HSE06 predicts that Sb on the Sn site (Sb_Sn) (site 1 of 3) in Sn5Te6 [C2/m] (substitution level 1/15) has a DOS within ~0.4 eV of E_F of 0.424 states/eV per atom.
PBEsol gives Sn7Co3 [Im-3m] a DOS within ~0.4 eV of E_F of 0.461 states/eV per atom.
PBEsol gives a neutral Pd-on-Ca antisite defect (Pd_Ca) in InPd4Ca2Sb3 [P-4m2] (30 atoms/cell) a DOS within ~0.4 eV of E_F of 0.491 states/eV per atom.
PBEsol gives a neutral Al-on-Rh antisite defect (Al_Rh) in Al4Co3Rh [P4/mmm] (32 atoms/cell) (remark: doubtful) a DOS within ~0.4 eV of E_F of 0.495 states/eV per atom, a spin polarization near E_F of 3.33 % and a net spin magnetization integrated over the cell of 0.981 μ_B.